Zn impurity at the Σ9 (114)[1-10] symmetric tilt grain boundary in body-centered cubic W, Γ = 1/0.85 atoms/nm² by RPBE (remark: only its sign in r2SCAN was checked against measurements) → Rice-Wang ΔW_sep per solute, no solute migration to a better surface site after cleavage (< 0 embrittling) -1.49 eV
alpha-Al₂O₃ (space group #167), Mg-Hf pair (Mg_Al–Hf_Al), charge +1, spin 1/2, about C1 symmetry, nucleus: Al with 6 O at 1.85 to 1.96 Å, 1.94 Å from the atom with the most spin by r²SCAN on HSE06 geometries → ²⁷Al nuclear quadrupole coupling constant (NQCC) 3.45 MHz, net unpaired spin inside the atomic Voronoi polyhedron -0.004 electrons
ZrO₂(-111) (monoclinic, hydroxylated, 4.5 bridging OH/nm²), band of the O-H stretch of hydrogen-bonded OH bonded to two Zr (one mode per cell) at the reacting site before the step O-HfCl3* + H2O → O-HfCl2(OH)* + HCl (earlier: HfCl4 binds at O-H and loses Cl as HCl), cell area 1.3 nm² by DFT (PBEsol) (remark: not checked against measurements; rough, from few k-points) → I_IR per cell (in-plane, x + y) 700 km/mol
AlN(10-10):F,H (one F per top Al, one H per top N) with 1.1 N nm⁻² each swapped for 3 F, 0.93 nm² surface cell by r²SCAN+rVV10 (remark: a rebuilt layer, which a real surface needn't reach; from a provisional projection) → mean ICOHP per F–Al bond, added F with 2 Al neighbours -5.30 eV, ⟨ICOBI⟩(F–Al), added F, CN_Al = 2 0.39
h-BN, vacancy-Be pair (V_N–Be_B), at the measured lattice, charge -1, spin 1/2, about C2v symmetry, nucleus: B with 3 N at 1.43 to 1.44 Å, 2.47 Å from the atom with the most spin by HSE06 hybrid DFT (remark: in a test radical the isotropic part was over 25% off the all-electron value) → smallest-magnitude principal value of the ¹¹B hyperfine tensor 0.35 MHz, middle ¹¹B hyperfine tensor eigenvalue (ordered by magnitude) 1.58 MHz, largest-magnitude principal value of the ¹¹B hyperfine tensor 11.2 MHz, core contribution to A_iso(¹¹B) -5.77 MHz
O-vacancy–2H complex near the interface of an Al₂O₃ overlayer on GaN(0001), a-Al₂O₃/GaN(0001) Ga-face, interface 1, 0.8 Å into the a-Al₂O₃ by HSE06 hybrid DFT (remark: one site in one model; a lower structure may be missing; not checked against measurements) → ΔE(passivation) with H₂ molecules as the source or sink of atoms, for ε_F at midgap in GaN (negative values exothermic) -0.56 eV
SiO₂ over Si₃N₄, N atom (bonded to 3 Si at 1.73 to 1.85 Å; 2.6 Å from the defect's centre; 1.1 Å into the amorphous Si3N4 from the interface) at an O vacancy (charge 0; 0.4 Å into the amorphous SiO2 from the interface) in a stack by r²SCAN ΔSCF on HSE06 geometries (remark: atoms' shifts narrowly missed their lab check; one small model of the interface) → N 1s core-level shift relative to the same atom in the defect-free structure -0.04 eV
α-quartz SiO2 (space group P3221), Mg on Si's site next to S on O's site, in its lowest form at each charge by DD-r²SCAN (remark: not checked against measurements) → defect relaxation volume in charge state -2 at E_F = E_VBM 37.8 Å3, charge-state -2 relaxation volume, Fermi level pinned to the conduction band edge -3.5 Å3, biaxial strain coefficient of the formation energy ((001) plane, tensile strain positive) in charge state -2, Fermi energy at the valence-band maximum -179 meV/%, lowest slope of formation energy vs. tensile strain among defect orientations, uniaxial stress along [100], charge -2, Fermi level at the valence band maximum -122 meV/%, max ∂E_form/∂ε for [100] uniaxial stress, tension positive, maximum taken over orientations, charge state q = -2, ε_F = VBM -19 meV/%
gas-phase oxidative addition TaHCp2 + SiH4 → TaH2(SiH3)Cp2 by PBE0-D3(BJ)//ωB97X-D3(BJ) (remark: the same calculation in ωB97M-V missed its lab check on transition metals' reaction enthalpies; strong spin-orbit coupling is left out) → molar reaction enthalpy Δ_rH at T = 298 K -154.6 kJ/mol
RuAl(110), terrace coverage 1.0 F/nm², etch step *RuF4 + *F → RuF5(g) (the Ru is an adatom, and takes F from the terrace), 1.00 nm² surface cell by r²SCAN+rVV10 (remark: its electronic state is in doubt; r2SCAN+rVV10's magnetism here may be an artefact; the open-shell product is less sure) → zero-point correction to the reaction energy to the separated products 0.00 eV
HfZrO₄ (space group #7), Cr on the Hf site, polar orthorhombic phase, Hf and Zr in alternate (001) planes, charge +1, spin 1/2, about C1 symmetry, nucleus: O with 1 Cr at 1.94 Å, 2 Zr at 2.17 to 2.30 Å and 1 Hf at 2.41 Å, 1.94 Å from the atom with the most spin by r²SCAN on HSE06 geometries (remark: may be spin-contaminated; in a test radical the isotropic part was over 25% off the all-electron value) → ¹⁷O isotropic hyperfine coupling constant 0.54 MHz, uniaxial hyperfine constant b of the oxygen-17 nucleus (A∥ = a + 2b) -5.89 MHz
Ir(111), with a quarter layer of O in fcc hollows (2×2), C atom (bonded to 2 O and C) of intact adsorbed EtCOOH, coverage 0.98 per nm² by PBEsol ΔSCF on r²SCAN+rVV10 geometries (remark: its lab check passed, but had no case like this; at best metastable, as a reacted form is lower) → binding energy of the C 1s photoemission line (zero at the Fermi level, calibrated using one measured line) 287.54 eV
amorphous Ga-Zn oxide (Ga:Zn = 5:1), Ga atom (bonded to 5 O; 3.61 Å from the defect) at interstitial H (charge +1; as a hydroxyl; nearest metals Ga at 2.4 Å, Ga at 2.4 Å, Ga at 2.8 Å, Ga at 3.0 Å and Ga at 3.1 Å) by HSE06 on r²SCAN geometries (remark: such values missed their lab check; a learned potential made the glass) → quadrupole interaction constant C_Q of the ⁷¹Ga nucleus 21.7 MHz
reaction MoH2(EtCp)* → MoH(EtCp)* + H* on Mo(110) by harmonic transition-state theory on rev-vdW-DF2 (remark: this method missed its lab check on barriers; an adsorbate's ring lies on the surface, and has nearly left its metal) → log10 of the reverse rate coefficient in s⁻¹ per surface site at 300 °C, for unit coverages of the reacting species 9.5
hydrogen interstitial defect in a-In-Hf-O, In/Hf = 5/1, N = 155 atoms, sample 2, E_F − E_CBM = 0, with respect to ½H₂ by HSE06 (relaxed in HSE06) (remark: a learned potential made the glass; not checked against measurements) → formation energy at the most stable site in charge state +1 -0.89 eV, formation energy E_f at the most favorable site for charge -1, with the -1 state restricted to the hydride 0.94 eV, formation energy of the charge -1 defect at its most stable site as an OH group with two electrons trapped alongside 0.55 eV
SiO₂/Si(110), Si atom (bonded to 3 Si at 2.34 to 2.38 Å and 1 Sb at 2.62 Å; bonded to the added Sb; 1.0 Å into the Si from the interface) at a Si dangling bond (backed by two O and one Si) with Sb in place of the Si (charge 0; 1.7 Å into the amorphous SiO2 from the interface) in a stack by HSE06 ΔSCF (remark: atoms' shifts narrowly missed their lab check; one small model of the interface; the frozen core made Si's shifts 12% too large in test molecules) → Si 2p CLS vs. the average BE inside defect-free Si -0.21 eV